Computed values

MS0 predicts that neutral platinum on the boron site in LaPt3PdB (space group P-31m) (36-atom cell, from the pure elements) (remark: doubtful: it includes the strain energy of another functional's geometry) has a ΔEf of 2.41 eV.
r²SCAN+D3(BJ) gives a neutral Y-on-In antisite in Y3Sc2InN6 (space group P4mm) (48-atom cell, from the pure elements) a ΔEf of -4.15 eV.
GGA-PBEsol predicts that a neutral Al-on-Au antisite in Sr2Au2Al (space group Fdd2) (30-atom cell, from the pure elements) has a ΔEf of 1.11 eV.
rVV10 gives neutral molybdenum on the vanadium site (site 1 of 2) in V2ReMoS8 (space group Pmm2) (24-atom cell, from the pure elements) a ΔEf of -0.01 eV.
GGA-PBEsol predicts that a neutral Y-on-Ir antisite (next to 3 Y and 6 Zn) in YIrZn (space group P31m) (27-atom cell, from the pure elements) has a ΔEf of 2.89 eV.
SOGGA predicts that neutral gallium on the silver site in AgGaBr2I2 (space group P1) (30-atom cell, from the pure elements) (remark: doubtful: it includes the strain energy of another functional's geometry) has a ΔEf of 0.02 eV.
GGA-PBEsol predicts that a neutral Co-on-Ir antisite in MoIr2Co (space group Cmcm) (32-atom cell, from the pure elements) has a ΔEf of 0.43 eV.
HSE predicts that the neutral zirconium vacancy (site 1 of 2) in ordered Hf0.25Zr0.75N (space group P-6m2) (32-atom cell, from the pure elements) (remark: doubtful: it includes the strain energy of another functional's geometry) has a ΔEf of 4.47 eV.